* polar Pca2₁ HfO2 with cation-site Al and anion-site H fractions of 6.25% and 3.12% respectively, no applied stress, one SQS realization with cell contents Hf30Al2O62H2: HSE06 (remark: not checked against measurements) calculated band gap (counting any defect levels) 5.8 eV
* layered hexagonal phase of AlN containing magnesium at 8.33% and titanium at 8.33% of the cation sites, constrained to stay flat, pinned to the wurtzite polymorph's (0001) surface mesh, biaxial in-plane strain of -2%, cation disorder from a single Al40Mg4Ti4N48 SQS: PBEsol (remark: the same calculation in HSE06 missed its lab check) calculated band gap (counting any defect levels) 1.1 eV
* perovskite BaTiO3 with 2 La for Ba and 2 Sc for Ti in 8 formula units, one quasi-random cell, stress-free, space group Cm: DD-PBE0 on r2SCAN+rVV10 geometries (remark: not checked against measurements) calculated band gap 4.0 eV
* rutile TiO2 codoped with 1 Ga_Ti and 1 P_Ti per 16 f.u., lowest-energy config. found, stress σ = 0, s.g. P1: r2SCAN+rVV10 (remark: not checked against measurements; the rutile cell can't hold a distortion that may lower it) calculated band gap 2.4 eV
* Pca2₁ HfO2 with 12.5% Tm on cation sites, compensated by vacancies on 3.12% of O sites, σ = 0, Hf28Tm4O62 SQS (one configuration), homogeneous P reversal through Pbcm, O anions traversing the metal planes: HSE06 on r2SCAN+rVV10 geometries (remark: 4f levels left out) calculated band gap (at the transition state) 4.9 eV
* layered hexagonal phase of GaN containing magnesium at 4.17% and germanium at 4.17% of the cation sites, constrained to stay flat, no applied stress, one SQS realization with cell contents Ga44Mg2Ge2N48: HSE06 on r2SCAN+rVV10 geometries (remark: this method missed its lab check) calculated band gap (counting any defect levels) 2.6 eV
* antipolar orthorhombic (Pbca) HfO2 with Gd on 6.25% of the cation sites and compensating vacancies on 1.56% of the O sites, clamped to the polar phase's (111) plane at -3% biaxial strain, in its own lowest orientation, one quasi-random Hf30Gd2O63 cell: HSE06 on r2SCAN+rVV10 geometries (remark: not checked against measurements; 4f levels left out) calculated band gap (counting any defect levels) 5.6 eV
* Pca2₁ HfO2 with 12.5% Gd on cation sites, compensated by vacancies on 3.12% of O sites, biaxially strained (0%) (001) film, single Hf28Gd4O62 SQS, coherent polarization reversal through the tetragonal structure: HSE06 on r2SCAN+rVV10 geometries (remark: 4f levels left out) calculated band gap (at the transition state) 5.6 eV